Task: estimate the GGA-PBEsol result for SrCu2GeSb in P4/nmm, tetragonal.
Answer: net spin moment 0.00 μ_B/atom

Task: estimate the HSE result for Ga2Al(AsO4)3 in C2, monoclinic.
Answer: net spin moment 0.00 μ_B/atom

Task: estimate the r2SCAN+rVV10 result for Y8B9F8 in Amm2.
Answer: width of the transparency window above the lowest plasmon 0.00 eV, hyperbolic bandwidth 1.56 eV, C* (CIE L*C*h) 10, CIE 1976 lightness (L*) 60, a* -10 and b* (yellowness/blueness) -1

Q: What does time-dependent LDA give for Cs2GeCl6 in Fm-3m, cubic?
A: The energy loss at the strongest EEL peak by time-dependent density functional theory is 22.3 eV.

Task: estimate the r2SCAN+rVV10 result for LiGaSnSe4 in I-4, tetragonal.
Answer: net spin moment 0.00 μ_B/atom

Q: What does r²SCAN give for BaHo2NiO5 in Immm, orthorhombic?
A: The formation enthalpy is -3.09 eV per atom.

Task: estimate the a calculation of effective masses (r2SCAN on HSE06's structure, without spin-orbit coupling) result for Ga2AlN3 in Pmn2_1, orthorhombic.
Answer: average effective mass of holes with the r²SCAN functional 0.75 m₀, m*_DOS,e 0.23 m₀, smallest principal value of the conduction-band effective mass tensor 0.23 m₀, electron effective mass in the heaviest direction 0.24 m₀, vertical energy gap from the conduction band edge to the next band up 0.87 eV and density of states effective mass of holes mdh 1.46 m₀

Task: estimate the PBEsol, harmonic result for K7NaSe3 in P6_3mc, hexagonal (element: K).
Answer: PBEsol frequency of the lowest zone-center optical mode (imaginary given as negative) 15 cm⁻¹, highest Γ-point phonon frequency without LO-TO splitting (PBEsol) 167 cm⁻¹, lowest phonon frequency at cell-doubling q-points (PBEsol, negative if imaginary) -13 cm⁻¹, PBEsol minimum phonon frequency ω_min (negative if imaginary, otherwise set to 0) -13 cm⁻¹ and upper edge of the PBEsol phonon spectrum 167 cm⁻¹

Experiment gives OsO2 (P42/mnm) a cohesive energy of 5.47 eV per atom (heats of formation). Experiment gives OsO2 (phase not stated) a density of 11.4 g/cm³ (tetragonal).
Task: estimate the r²SCAN result for OsO2 in Pa-3.
Answer: mass per unit volume 12.71 g/cm^3, E_compound − E_competing phases 75 meV atom⁻¹, cohesive energy 5.57 eV per atom and D(EF) 0.43 per eV per atom

Experiment gives MgF2 (rutile, P42/mnm) an electronic permittivity of 1.9.
Task: estimate the HSE result for PdF2-type MgF2.
Answer: electronic contribution to the dielectric constant 2.01, frequency of the lowest-lying optic mode at the zone centre 130 cm⁻¹ and highest zone-centre vibrational frequency including the LO shift 600 cm⁻¹

Q: What does r²SCAN give for AuSb in Fm-3m, cubic?
A: The net spin moment is 0.00 μ_B/atom.

In experiments on TlSbS2 (P-1), the electronic permittivity is 10.732 (300 K, refractive index dispersion).
Q: What does r²SCAN give for TlSbS2 in C2/c, monoclinic?
A: The electronic contribution to the dielectric constant is 9.17.

Task: estimate the a learned potential, harmonic, on a structure that the potential relaxed and DFT didn't result for GdMgOsH6 in F-43m (element: H).
Answer: frequency of the softest zone-centre optic mode with a machine-learning interatomic potential (negative when imaginary) 129 cm⁻¹, highest Γ-point phonon frequency without LO-TO splitting (machine-learning potential) 1860 cm⁻¹, lowest cell-doubling zone-boundary phonon frequency (MLIP, imaginary modes shown as negative) 65 cm⁻¹, imaginary soft-mode frequency from an ML potential (most negative value, 0 if none) 0 cm⁻¹, maximum phonon frequency (machine-learning potential) 1860 cm⁻¹ and MLIP-predicted mean phonon wavenumber 744 cm⁻¹

Q: What does r²SCAN give for BaAcH3 in P3m1, trigonal?
A: The net spin moment is 0.00 μ_B/atom.

Q: What does r²SCAN give for Na3AuN4 in P4/mmm?
A: The mean atomic volume is 14.2 Å^3/atom.

Task: estimate the r²SCAN result for Li2AgAl5 in P4/mmm, tetragonal.
Answer: line resistivity at 8 nm linewidth and 300 K (square cross-section, r2SCAN) 10.6 micro-ohm cm

Q: What does r²SCAN give for Cs2NaSbF6 in Fm-3m, cubic?
A: The clamped-ion permittivity ε∞ computed with the r2SCAN functional is 2.47.

Q: What does r²SCAN give for Cd(HCO2)2 in Imm2, orthorhombic?
A: The formation enthalpy is -0.97 eV per atom.

Q: What does r2SCAN, from the optical spectrum give for Sr2CrMoO6 in Fm-3m, cubic?
A: The ħω_p (Drude) is 2.63 eV.

Task: estimate the r²SCAN result for AlNbO4 in P2/c, monoclinic.
Answer: mass per unit volume 5.07 g/cm^3, E_compound − E_competing phases 15 meV atom⁻¹ and cohesive energy 6.64 eV per atom

Q: What does HSE give for BaTa2S4 in P222_1, orthorhombic?
A: The theoretical minimum direct band gap is 1.01 eV and the bandgap calculated with spin–orbit coupling (SOC) is 0.91 eV.

Q: What does r²SCAN give for Mg2Pd4Si in P4/mmm, tetragonal?
A: The r2SCAN electron-phonon resistivity at 300 K in the lowest-resistivity direction is 7.52 micro-ohm cm, the resistivity anisotropy ρ_max/ρ_min (r2SCAN) is 1.53, the phonon-limited resistivity at 77 K from the Ziman formula (r2SCAN) is 1.73 micro-ohm cm, the phonon-limited temperature coefficient of resistivity α (r2SCAN, 300 K) is 0.36 % per K, the τ_Drude (300 K, r2SCAN) is 18.5 fs and the r2SCAN plasma frequency is 5.19 eV.

Q: What does HSE give for CsNbW2O9 in Cmm2?
A: The formation enthalpy is -2.35 eV per atom.

Q: What does HSE give for BaLa2MgO5 in Immm, orthorhombic?
A: The theoretical bandgap is 4.05 eV.

Q: What does r²SCAN give for LaFeRuGe2 in I-4m2, tetragonal?
A: The net spin moment is 0.00 μ_B/atom.

Q: What does GGA-PBEsol give for TiP2 in P4/nmm, tetragonal?
A: The thermal pressure coefficient at 300 K (PBEsol) is 4.25 MPa/K.

Q: What does r²SCAN give for W3ReB4 in Imm2, orthorhombic?
A: The mass per unit volume is 15.82 g/cm^3, the cohesive energy is 7.32 eV per atom and the D(EF) is 0.375 per eV per atom.

Q: What does r²SCAN give for Ca5La4Pd6 in R3?
A: The electron velocity at the Fermi level is 1.98 10⁵ m/s.

In the lab, Ta5Si3 (I4/mcm) shows a formation enthalpy of -76 kcal/mol (298 K).
Task: estimate the r2SCAN+rVV10 result for α-Ta5Si3.
Answer: formation enthalpy -0.68 eV per atom

Q: What does r²SCAN give for CuSb2 in Pa-3, cubic?
A: The net spin moment is 0.00 μ_B/atom.

Q: What does r2SCAN, from the optical spectrum give for LuOs2Ge2 in I4/mmm, tetragonal?
A: The ħω_p (Drude) is 4.31 eV.

Task: estimate the r²SCAN result for CaY2SnC in P4/mmm, tetragonal.
Answer: mean atomic volume 23.8 Å^3/atom